Calculated properties

We ran r²SCAN on Nb substituting for Cu in Ba2CuO3 [Immm] (1 in 5) and found that its a-axis length is 3.817 Å, its cell parameter along the b axis is 4.231 Å, its lattice parameter c is 13.08 Å, its doped-site bond distance d_avg, averaged over the 4 nearest neighbours is 1.952 Å and its ΔV/V (per-atom volumes) is 3.441 %.
We ran r²SCAN on tetragonal InAu2AgSb2 [P-4m2] and found that its a-axis length is 4.663 Å and its lattice parameter c is 6.578 Å.